DFT results

Compound	Symmetry	System	Functional	Remark	Result	lab value
orthorhombic CdZn3SeTe3	Amm2, orthorhombic	-	GGA-PBEsol	-	theoretical electronic band gap 0.84 eV	-
hexagonal TaB2	-	-3% strain along [11-20], no Poisson relaxation	rMS-RPBEl	-	theoretical electronic band gap 0.00 eV	unstrained TaB2 (P6/mmm): band gap = 0 eV (metallic, no gap)
LiZn2InO4	I-42m	-	GGA-PBEsol	-	theoretical lowest direct band-gap energy E_dir 1.040 eV	-
tetragonal Ga5P4Sb	I-4m2, tetragonal	-	GGA-PBEsol	-	bulk modulus 76 GPa	-
orthorhombic ScIn2S4	Imma, orthorhombic	-	optB88-vdW	doubtful: it includes the strain energy of another functional's geometry	E_f -1.14 eV/atom	-
monoclinic Zn4AsPN6	Cm, monoclinic	-	r²SCAN	-	E_f -0.32 eV/atom	-
Hf3TiCN3	P4mm	-	GGA-PBEsol	-	lowest zone-center optical phonon frequency (negative if imaginary) 107.0 cm-1; phonon-limited basal-plane resistivity at 300 K 25.61 μΩ·cm; c-axis resistivity due to electron-phonon scattering at 300 K 35.61 μΩ·cm; electron-phonon mass enhancement parameter λ 0.815; electron mean free path at 300 K 3.725 nm	-
tetragonal HfNbCN	I4_1md, tetragonal	-	HSE06	-	theoretical electronic band gap 0.00 eV	-
Ca3Sn2PbTe6	C2/m	-0.5% biaxial strain in the (001) plane	DD-r2SCANH+SOC	-	theoretical electronic band gap 0.17 eV	-
Sb4Al3PAs6	R3m	-	TM	-	theoretical electronic band gap 0.00 eV	-
tetragonal Hf2WAg	P4/mmm, tetragonal	-	WC	-	mean density of states in a window of roughly ±0.2 eV centred on EF 0.803 states/eV per atom; average Fermi velocity 4.135 10⁵ m/s	-
cubic perovskite CaSnO3	-	-	HISS	without LO-TO splitting	maximum zone-center phonon frequency (no LO-TO splitting) 781 cm-1	-